First-principles data

- KCd2Zn2P3 (space group R-3m, No. 166): DFT-r2SCAN electric field gradient (EFG) Vzz at potassium nuclei -1.30 ×10²¹ V/m², ηQ(K) 0.00, magnitude of the K quadrupole coupling constant 1.89 MHz, highest zero-field quadrupole resonance frequency of the K nuclei 0.946 MHz, electric field gradient (EFG) Vzz at cadmium nuclei 15.9 ×10²¹ V/m², ηQ(Cd) 0.00
- SrMgAuGa2 (space group Imm2, No. 44): DFT-r2SCAN unscreened plasma frequency 5.04 eV, RMS Fermi velocity 7.32 ×10⁵ m/s, ρ0λ product 15.0 ×10⁻¹⁶ Ω m², minimum plasma energy ħω_p 4.51 eV, max. plasma freq. 5.70 eV, electrical resistivity times electron mean free path (ρ·λ) for transport along the best axis 13.7 ×10⁻¹⁶ Ω m²
- TlCaGeCl5 (space group C2/c): r2SCAN+rVV10 occupation n_3p per Cl atom 5.5, occupied Cl 3p band centre relative to the VBM -2.36 eV
- Li3AgAt4 (space group I-42m): r2SCAN+rVV10 shifted to the HSE06 gap energy at which direct absorption first reaches 1 per micrometre 3.30 eV, calculated E_onset − Eg 0.02 eV, energy at which direct absorption first reaches 10 per micrometre 4.20 eV, direct-transition absorption coefficient α(589 nm) 0.00 per μm, ideal solar cell efficiency η (thickness L = 0.5 μm, direct absorption) 2.2 %
- LaRhAg (space group Pmma, No. 51): DFT-r2SCAN electric field gradient (EFG) Vzz at lanthanum nuclei 3.52 ×10²¹ V/m², ηQ(La) 0.24, magnitude of the La quadrupole coupling constant 17.6 MHz, highest zero-field quadrupole resonance frequency of the La nuclei 3.74 MHz, electric field gradient (EFG) Vzz at rhodium nuclei 5.65 ×10²¹ V/m², ηQ(Rh) 0.94
- C11H15BF2 (space group P-1): r2SCAN+rVV10 C24 2.0 GPa, C25 -1.0 GPa, C26 2.1 GPa, C34 2.0 GPa, C35 -1.7 GPa, C36 -2.7 GPa
- K2UPuSe4 (space group P2/m, No. 10): r2SCAN+rVV10 mean Bader atomic volume of potassium 21.5 Å^3, mean Bader atomic volume of uranium 22.6 Å^3, mean Bader atomic volume of plutonium 22.2 Å^3, mean Bader atomic volume of selenium 38.3 Å^3
- protactinium dicarbide (space group I4/mmm, No. 139): DFT-r2SCAN ρλ figure of merit along the worst transport axis 10.4 ×10⁻¹⁶ Ω m²
- C12H8O4N2 (space group P-1): r2SCAN+rVV10 electric field gradient (EFG) Vzz at nitrogen nuclei -9.91 ×10²¹ V/m², ηQ(N) 0.28, magnitude of the N quadrupole coupling constant 4.90 MHz, highest zero-field quadrupole resonance frequency of the N nuclei 4.02 MHz
- Hf4CoZn3 (space group P4/mmm, No. 123): DFT-r2SCAN color coordinate L* 78, a* 0.00, CIELAB b* 4, chroma (C*ab) 4
- Li2Hf(BO3)2 (space group P-3): r2SCAN+rVV10 shifted to the HSE06 gap energy at which direct absorption first reaches 1 per micrometre 7.07 eV, calculated E_onset − Eg 0.08 eV, energy at which direct absorption first reaches 10 per micrometre 7.66 eV, direct-transition absorption coefficient α(589 nm) 0.00 per μm, ideal solar cell efficiency η (thickness L = 0.5 μm, direct absorption) 0.0 %
- Li3Dy2TmSe6 (space group C2/m, No. 12): DFT-r2SCAN shortest Li–Se distance 2.82 Å, shortest Tm–Se distance 2.82 Å, shortest Dy–Se distance 2.85 Å
- AgTeO3 (space group P21/c, No. 14): DFT-r2SCAN electron effective mass m* 2.30 m0
- CoTe6O13 (space group P-1, No. 2): r2SCAN+U avg. Bader charge (Co) 1.48 e, avg. Bader charge (Te) 2.43 e, avg. Bader charge (O) -1.23 e
- BaCu4Te3 (space group Cmcm, No. 63): DFT-r2SCAN electric field gradient (EFG) Vzz at barium nuclei 4.68 ×10²¹ V/m², ηQ(Ba) 0.32, magnitude of the Ba quadrupole coupling constant 26.7 MHz, highest zero-field quadrupole resonance frequency of the Ba nuclei 13.6 MHz
- AgNb2S4 (space group P3m1): r2SCAN+rVV10 volume per atom 18.8 Å3/atom
- Ba2HfSnO6 (space group Fm-3m, No. 225): r2SCAN shifted to the HSE06 gap energy at which direct absorption first reaches 10 per micrometre 6.75 eV, direct-transition absorption coefficient α(589 nm) 0.00 per μm, ideal solar cell efficiency η (thickness L = 0.5 μm, direct absorption) 0.0 %
- TlIrTeO6 (space group Imma, No. 74): DFT-r2SCAN net magnetic moment μ 0.00 μ_B/atom
- Cu2Au3Ge (space group P4/mmm, No. 123): DFT-r2SCAN volume per atom 15.8 Å3/atom
- Na2LiI3 (space group Immm, No. 71): r2SCAN+rVV10 me*[010] 0.29 m0, effective mass of electrons along the crystallographic c axis 0.29 m0, effective electron mass in the a direction 0.30 m0
- LuFeH5 (space group Cmcm): DFT-r2SCAN r2SCAN Eg w/o SOC 1.50 eV
- KEu(SeO4)2 (space group P-1, No. 2): r2SCAN shifted to the HSE06 gap RI at 589 nm (vibration direction 44° from b) 1.74, RI at 589 nm (vibration direction 47° from b) 1.76, refractive index at 589 nm at 36° to the c axis 1.80
- RbPCl6 (space group C2/c, No. 15): r2SCAN+rVV10 shortest P–Cl distance 2.15 Å, shortest Rb–Cl distance 3.41 Å
- Cu2Mg3(PO4)3 (space group C2/c, No. 15): r2SCAN+U largest magnetic moment from the spin density integrated over an atomic sphere 0.70 μ_B
- SrFePdAs2 (space group I-4m2, No. 119): DFT-r2SCAN shear modulus G 25.4 GPa, E-modulus 67.1 GPa, negative ratio of transverse to axial strain 0.32, mass density 6.55 g cm⁻³, bulk modulus of elasticity 58.7 GPa, universal anisotropy index A^U 1.1
- La2NiGe3 (space group Fmmm, No. 69): DFT-r2SCAN C11 182 GPa, C12 45.9 GPa, C13 58.2 GPa, C22 139 GPa, C23 42.0 GPa, C33 184 GPa
- LaMg7Ni5 (space group Imm2, No. 44): DFT-r2SCAN color coordinate L* 79, a* 3, CIELAB b* 0.00, chroma (C*ab) 3
- Sr3Ir4In4 (space group I-43m, No. 217): DFT-r2SCAN avg. Bader charge (Sr) 1.38 e, avg. Bader charge (Ir) -1.09 e, avg. Bader charge (In) 0.06 e
- BiPtGaO6 (space group P-31c, No. 163): DFT-r2SCAN interband imaginary permittivity ε″ at 3 eV 4.2, interband imaginary permittivity ε″ at 5 eV 5.8
- ScIrPdAl (space group F-43m, No. 216): DFT-r2SCAN shortest Ir–Al distance 2.72 Å, shortest Sc–Ir distance 2.72 Å, shortest Sc–Pd distance 2.72 Å
- Cs3K2PuF9 (space group P-3m1, No. 164): r2SCAN+U spontaneous magnetization 0.14 T
- BaLaON (space group Pca21, No. 29): DFT-r2SCAN shear modulus G 14.8 GPa, E-modulus 41.3 GPa, negative ratio of transverse to axial strain 0.39, mass density 5.43 g cm⁻³, bulk modulus of elasticity 57.7 GPa, universal anisotropy index A^U 3.4